Calculated properties

crystal & space group & functional & result \\
\hline
triclinic Li$_2$TlReBr$_8$ & No. 2 & r2SCAN+rVV10 & electron effective mass m$_n$* (density of states) 2.7 m_0; effective DOS N$_c$ (T = 300 K) 1.1e+20 cm⁻³; E(next same-spin CB) − E(lowest CB) 0.54 eV; hole effective mass 0.53 m_0; valence-band density-of-states effective mass 1.7 m_0; effective valence band density of states (300 K) 5.7e+19 cm⁻³ \\
triclinic C$_{14}$H$_{32}$Gd$_2$O$_{28}$ & No. 2 & r2SCAN+rVV10 & electron effective mass m$_n$* (density of states) 11 m_0; effective DOS N$_c$ (T = 300 K) 9.6e+20 cm⁻³; E(next same-spin CB) − E(lowest CB) 0.59 eV; energy distance to the bottom of the conduction band of opposite spin 0.04 eV; hole effective mass 14 m_0; valence-band density-of-states effective mass 8.5 m_0 \\
cerium bismuth sulfide (CeBi3S6) & #11 & r2SCAN+rVV10 & electron effective mass m$_n$* (density of states) 1.3 m_0; effective DOS N$_c$ (T = 300 K) 3.6e+19 cm⁻³; E(next same-spin CB) − E(lowest CB) 0.23 eV; valence-band density-of-states effective mass 18 m_0; effective valence band density of states (300 K) 1.9e+21 cm⁻³; ΔE to next VB (same spin) 0.02 eV \\
trigonal SrPuIrO$_6$ & No. 163 & r²SCAN & electron effective mass m$_n$* (density of states) 5.1 m_0; effective DOS N$_c$ (T = 300 K) 2.9e+20 cm⁻³; E(next same-spin CB) − E(lowest CB) 0.00 eV; hole effective mass 4.4 m_0; valence-band density-of-states effective mass 5.5 m_0; effective valence band density of states (300 K) 3.3e+20 cm⁻³ \\
tetragonal Ba$_2$TiO$_4$ & No. 139 & r²SCAN & electron effective mass m$_n$* (density of states) 2.0 m_0; effective DOS N$_c$ (T = 300 K) 7.3e+19 cm⁻³; spacing of the two lowest CBs 0.83 eV; hole effective mass 1.5 m_0; valence-band density-of-states effective mass 3.7 m_0; effective valence band density of states (300 K) 1.8e+20 cm⁻³ \\
rhombohedral K$_4$VF$_6$ & No. 167 & r2SCAN+U & electron effective mass m$_n$* (density of states) 0.59 m_0; effective DOS N$_c$ (T = 300 K) 1.1e+19 cm⁻³; E(next same-spin CB) − E(lowest CB) 1.58 eV; valence-band density-of-states effective mass 42 m_0; effective valence band density of states (300 K) 6.7e+21 cm⁻³; ΔE to next VB (same spin) 0.00 eV \\
triclinic KLi$_2$MnBr$_6$ & No. 2 & r2SCAN+U+rVV10 & electron effective mass m$_n$* (density of states) 11 m_0; effective DOS N$_c$ (T = 300 K) 8.6e+20 cm⁻³; E(next same-spin CB) − E(lowest CB) 2.82 eV; hole effective mass 7.3 m_0; valence-band density-of-states effective mass 9.2 m_0; effective valence band density of states (300 K) 7e+20 cm⁻³ \\
monoclinic ordered K$_{0.5}$Na$_{0.5}$SH & No. 12 & r2SCAN+rVV10 & electron effective mass m$_n$* (density of states) 0.37 m_0; effective DOS N$_c$ (T = 300 K) 5.7e+18 cm⁻³; spacing of the two lowest CBs 0.85 eV; hole effective mass 1.1 m_0; valence-band density-of-states effective mass 1.9 m_0; effective valence band density of states (300 K) 6.4e+19 cm⁻³ \\
triclinic Li$_2$PbUCl$_8$ & No. 2 & r2SCAN+U & electron effective mass m$_n$* (density of states) 11 m_0; effective DOS N$_c$ (T = 300 K) 9.7e+20 cm⁻³; E(next same-spin CB) − E(lowest CB) 0.37 eV; energy distance to the bottom of the conduction band of opposite spin 1.00 eV; hole effective mass 8.0 m_0; valence-band density-of-states effective mass 4.5 m_0 \\
monoclinic C$_{20}$H$_{22}$F$_4$O$_6$S$_2$ & No. 5 & r2SCAN+rVV10 & electron effective mass m$_n$* (density of states) 8.9 m_0; effective DOS N$_c$ (T = 300 K) 6.6e+20 cm⁻³; spacing of the two lowest CBs 0.00 eV; hole effective mass 24 m_0; valence-band density-of-states effective mass 10 m_0; effective valence band density of states (300 K) 8.5e+20 cm⁻³ \\
cubic Cs$_2$LiNpBr$_6$ & No. 225 & r2SCAN+rVV10 & electron effective mass m$_n$* (density of states) 21 m_0; effective DOS N$_c$ (T = 300 K) 2.5e+21 cm⁻³; E(next same-spin CB) − E(lowest CB) 0.00 eV; energy distance to the bottom of the conduction band of opposite spin 0.83 eV; hole effective mass 5.9 m_0; valence-band density-of-states effective mass 9.3 m_0 \\
monoclinic Rb$_2$AcBiSe$_4$ & No. 10 & r2SCAN+rVV10 & electron effective mass m$_n$* (density of states) 0.74 m_0; effective DOS N$_c$ (T = 300 K) 1.6e+19 cm⁻³; spacing of the two lowest CBs 1.10 eV; hole effective mass 1.4 m_0; valence-band density-of-states effective mass 2.7 m_0; effective valence band density of states (300 K) 1.1e+20 cm⁻³ \\